Simulation summary

| Formula | Symmetry | System | Functional | Remark | Result |
|---|---|---|---|---|---|
| Sr4Zn3Ga | Pmm2 | neutral Ga interstitial, 32-atom cell | MS1 | - | density of states within about 0.4 eV of the Fermi energy 0.750 states/eV per atom |
| hexagonal Ti₂InN | P6₃/mmc, No. 194 | B substituting for N, 1 in 8 | r²SCAN+SOC | - | density of states within about 0.4 eV of the Fermi energy 0.498 states/eV per atom |
| orthorhombic MgPdNiO₄ | Imma, No. 74 | - | DFT-HSE06 | - | density of states within about 0.4 eV of the Fermi energy 0.001 states/eV per atom; highest spin moment of any atom 1.732 Bohr magnetons |
| MoRu7Co2 | Cm | neutral Co vacancy (site 1 of 2), 30-atom cell | DFT-r2SCAN | - | density of states within about 0.4 eV of the Fermi energy 1.028 states/eV per atom |
| cubic GdAgCu₄ | F4̄3m, No. 216 | - | optPBE-vdW | - | density of states within about 0.4 eV of the Fermi energy 0.519 states/eV per atom; near-EF spin polarization -15.39 %; highest spin moment of any atom 6.806 Bohr magnetons |
| tetragonal SrTa₂Nb₂O₆ | P4/mmm, No. 123 | neutral vacancy on the O sublattice (2-fold site), 33-atom cell | DFT-HSE06 | - | density of states within about 0.4 eV of the Fermi energy 0.171 states/eV per atom |
| cubic Ni₄CuSe₈ | F4̄3m, No. 216 | - | rev-vdW-DF2 | - | density of states within about 0.4 eV of the Fermi energy 0.625 states/eV per atom |
| tetragonal MnFe₂PtNi₂ | P4mm, No. 99 | neutral vacancy on the Fe sublattice (next to 4 Fe, 4 Ni and 4 Pt), 54-atom cell | DFT-PBEsol | not the ground state | density of states within about 0.4 eV of the Fermi energy 1.017 states/eV per atom; near-EF spin polarization -28.63 %; total spin magnetic moment of the cell 91.05 Bohr magnetons; highest spin moment of any atom 3.271 Bohr magnetons |
| cubic Hf₆Al₂N | Fm3̄m, No. 225 | - | DFT-PBEsol | - | density of states within about 0.4 eV of the Fermi energy 0.780 states/eV per atom |
| monoclinic Y₃Ir₂Pd | C2/m, No. 12 | Pt substituting for Pd, 1 in 4 | HSEsol | - | density of states within about 0.4 eV of the Fermi energy 0.335 states/eV per atom |
| Cu3Au-type NbIr₃ | - | Pb substituting for Ir, 1 in 24 | HSE12s | - | density of states within about 0.4 eV of the Fermi energy 0.279 states/eV per atom |
| triclinic Ba₂Ru₇O₁₈ | P1̄, No. 2 | - | DFT-HSE06 | - | density of states within about 0.4 eV of the Fermi energy 0.363 states/eV per atom |